MACE-MPA-0 (machine-learned potential) predicts that TiZrSi2 (Pmc21) has a mean atomic volume of 16.4 Å3/atom.
PET-OMat-S+D3(BJ) (machine-learned potential) gives Ga6Al2TeSe7 (P3m1) (at 8 GPa) a mean atomic volume of 21.5 Å3/atom.
r2SCAN+rVV10 gives Bi3GeSbSe7 (P3m1, trigonal) a mean atomic volume of 27.5 Å3/atom.
PET-MAD-S 1.6 (machine-learned potential) predicts that HfNbP2 (P63mc, hexagonal) has a mean atomic volume of 17.1 Å3/atom.